Calculated properties

compound & system & theory & remark & ETS(covered) − ETS(clean), both relative to the gas phase [eV] \\
\hline
the reaction Ni(iPr-amd)2* → Ni(CH3CH(CH3)NC(CH2)NCH(CH3)CH3)(iPr-amd)* + H* on Ni/Si-terminated NiSi(111) precovered with 3.9 Cl per nm² & 1.54 nm² cell, iPr-amd: N,N'-diisopropylacetamidinate & rev-vdW-DF2 & this method missed its lab check on clean surfaces' barriers; the saddle has no imaginary mode on a rigid slab; the surface itself rearranges; the layer rearranges into a higher form than its reference, and a lower one may exist; the search may have missed a lower arrangement of the layer; the clean surface was searched harder than the layer; it binds differently on the clean surface & 1.60 \\
Ir(acac)3* → Ir(CH₃C(O)CC(CH₃)O)(acac)2* + H* step on iridium (111) bearing 3.7 adsorbed CO per nm² & 1.61 nm² cell, acac: acetylacetonate & RPBE//rev-vdW-DF2 & - & 1.43 \\
reaction SiH2I2* → SiH2I* + I* on Si-terminated IrSi(011) (axes b < a < c) precovered with 2.5 CH2CHCH2 per nm² & slab cell with a surface area of 1.57 nm² & RPBE//rev-vdW-DF2 & the saddle is mainly another motion than the bond's breaking; it binds differently on the clean surface; the clean surface's value is doubtful & 1.66 \\
surface reaction N₂H₄(ads) → NH₂NH(ads) + H(ads) on Rh(211) precovered with 1.7 ethylcyclopentadienyl groups per nm² & slab cell with a surface area of 1.78 nm² & r2SCAN+rVV10//rev-vdW-DF2 & the same calculation in rev-vdW-DF2 missed its lab check on clean surfaces' barriers; the slab's lower magnetic state isn't used; the clean surface's cell may differ in width & 0.26 \\
reaction Ru(CH2CHCHCH2)(PhEt)* → Ru(CH2CHCHCH)(PhEt)* + H* on Ru(0001) precovered with 1.3 PhEt per nm² & 1.59 nm² cell, PhEt: ethylbenzene & r2SCAN+rVV10//rev-vdW-DF2 & the same calculation in rev-vdW-DF2 missed its lab check on clean surfaces' barriers & 0.76 \\
reaction Al(CH3)2Cl* → Al(CH3)Cl* + CH3* on Al-terminated RuAl(100) precovered with 3.1 (Cp) per nm² & slab cell with a surface area of 1.61 nm² & optB88-vdW//rev-vdW-DF2 & the same calculation in rev-vdW-DF2 missed its lab check on clean surfaces' barriers; the saddle has no imaginary mode on a rigid slab; it binds differently on the clean surface; the clean surface's cell may differ in width & 1.14 \\
reaction Ni(dmap)2* → Ni(dmap)* + dmap* on Al/Ni-terminated NiAl(110) precovered with 12.2 Al per nm² & 1.64 nm² cell, dmap: 1-dimethylamino-2-propoxide & rev-vdW-DF2 & this method missed its lab check on clean surfaces' barriers; the clean surface was searched harder than the layer; the saddle is mainly another motion than the bond's breaking; DFT didn't follow the whole path; the clean surface's value is doubtful; further bonds break past the saddle; it binds differently on the clean surface & -0.89 \\
surface reaction SiH₂I₂(ads) → SiHI₂(ads) + H(ads) on Co/Si-terminated CoSi(100) initially covered with PF₃ at 4.3 per nm² & slab cell with a surface area of 1.17 nm² & RPBE//rev-vdW-DF2 & it binds differently on the clean surface; the clean surface's value is doubtful & 2.02 \\
the reaction MoI* → Mo* + I* on Si-terminated Mo3Si(110) precovered with 11.8 Si per nm² & 1.35 nm² cell & optB88-vdW//rev-vdW-DF2 & the same calculation in rev-vdW-DF2 missed its lab check on clean surfaces' barriers; the barrier may be too high, as the path starts above the reactants' lowest state; the surface itself rearranges & -0.62 \\
Langmuir–Hinshelwood step N₂H₄* + F* → NH₂NH* + HF* on the (321) surface of Mo precovered with 10.8 F per nm² & slab cell with a surface area of 1.11 nm² & optB88-vdW//rev-vdW-DF2 & the same calculation in rev-vdW-DF2 missed its lab check on clean surfaces' barriers; it binds differently on the clean surface & 1.31 \\
dissociation of Si₃H₈* into SiH₃SiHSiH₃* and H* on the Si-terminated TaSi₂(10-12) surface precovered with 11.8 Si atoms/nm² & slab cell with a surface area of 1.53 nm² & r2SCAN+rVV10//rev-vdW-DF2 & the same calculation in rev-vdW-DF2 missed its lab check on clean surfaces' barriers; it binds differently on the clean surface & 0.76 \\
TiCl₄(ads) → TiCl₃(ads) + Cl(ads) on Al-terminated Al₃Ti(110), C₂H₅-precovered at 5.7 nm⁻² & slab cell with a surface area of 1.4 nm² & RPBE//rev-vdW-DF2 & the program warned about an electronic state; the layer rearranges into a higher form than its reference, and a lower one may exist; only an estimate, as no saddle converged; it binds differently on the clean surface & 2.92 \\